[r²SCAN+rVV10] chalcopyrite CdSnP₂, 119Sn Mössbauer spectrum: isomer shift against CaSnO3 or SnO2 (Sn) = 1.61 mm/s, quadrupole splitting (Sn) = 0.02 mm/s, field gradient Vzz (Sn) = -0.22 ×10²¹ V/m², field gradient's asymmetry (Sn) = 0.00
[DFT (r2SCAN)] orthorhombic Y₂CuSn (Amm2), 119Sn Mössbauer spectrum: isomer shift against CaSnO3 or SnO2 (Sn) = 1.73 mm/s, quadrupole splitting (Sn) = 0.42 mm/s, field gradient Vzz (Sn) = -5.00 ×10²¹ V/m², field gradient's asymmetry (Sn) = 0.37
[r²SCAN+rVV10] Ag2SnSe3 (Fdd2), 119Sn Mössbauer spectrum: isomer shift against CaSnO3 or SnO2 (Sn) = 1.71 mm/s, quadrupole splitting (Sn) = 0.75 mm/s, field gradient Vzz (Sn) = -8.71 ×10²¹ V/m², field gradient's asymmetry (Sn) = 0.44
[DFT (r2SCAN)] tetragonal CaPt₄Sn₂ (P4₂/mnm), 119Sn Mössbauer spectrum: isomer shift against CaSnO3 or SnO2 (Sn) = 1.54 mm/s, quadrupole splitting (Sn) = -1.13 mm/s, field gradient Vzz (Sn) = 13.6 ×10²¹ V/m², field gradient's asymmetry (Sn) = 0.10
[DFT (r2SCAN)] monoclinic Na₂SnF₄ (C2/c), 119Sn Mössbauer spectrum: isomer shift against CaSnO3 or SnO2 (Sn) = 3.10 mm/s, quadrupole splitting (Sn) = 2.21 mm/s, field gradient Vzz (Sn) = -26.2 ×10²¹ V/m², field gradient's asymmetry (Sn) = 0.32
[DFT (r2SCAN)] HfPd4Zn2Sn (P4/mmm), 119Sn Mössbauer spectrum: isomer shift against CaSnO3 or SnO2 (Sn) = 1.44 mm/s, quadrupole splitting (Sn) = -0.23 mm/s, field gradient Vzz (Sn) = 2.80 ×10²¹ V/m², field gradient's asymmetry (Sn) = 0.00
[DFT (r2SCAN)] hexagonal V₄AuSnC₂ (P6̄m2), 119Sn Mössbauer spectrum: isomer shift against CaSnO3 or SnO2 (Sn) = 1.94 mm/s, quadrupole splitting (Sn) = 2.23 mm/s, field gradient Vzz (Sn) = -27.0 ×10²¹ V/m², field gradient's asymmetry (Sn) = 0.02
[r²SCAN+rVV10] Sr2SnTe4 (Ama2), 119Sn Mössbauer spectrum: isomer shift against CaSnO3 or SnO2 (Sn) = 1.83 mm/s, quadrupole splitting (Sn) = -0.26 mm/s, field gradient Vzz (Sn) = 3.08 ×10²¹ V/m², field gradient's asymmetry (Sn) = 0.09
[DFT (r2SCAN)] monoclinic SnVF₄ (C2/c), 119Sn Mössbauer spectrum: isomer shift against CaSnO3 or SnO2 (Sn) = 4.30 mm/s, quadrupole splitting (Sn) = -0.57 mm/s, field gradient Vzz (Sn) = 6.68 ×10²¹ V/m², field gradient's asymmetry (Sn) = 0.48
[r²SCAN+rVV10] Sr2MnSnSe5 (Cmc21), 119Sn Mössbauer spectrum: isomer shift against CaSnO3 or SnO2 (Sn) = 1.56 mm/s, quadrupole splitting (Sn) = 0.53 mm/s, field gradient Vzz (Sn) = -6.28 ×10²¹ V/m², field gradient's asymmetry (Sn) = 0.26
[DFT (r2SCAN)] trigonal ZnCoSnF₆ (P312), 119Sn Mössbauer spectrum: isomer shift against CaSnO3 or SnO2 (Sn) = 4.59 mm/s, quadrupole splitting (Sn) = 0.15 mm/s, field gradient Vzz (Sn) = -1.77 ×10²¹ V/m², field gradient's asymmetry (Sn) = 0.00
[r²SCAN+rVV10] tetragonal SnS₂ (I4̄2d), 119Sn Mössbauer spectrum: isomer shift against CaSnO3 or SnO2 (Sn) = 1.32 mm/s, quadrupole splitting (Sn) = -0.08 mm/s, field gradient Vzz (Sn) = 1.02 ×10²¹ V/m², field gradient's asymmetry (Sn) = 0.00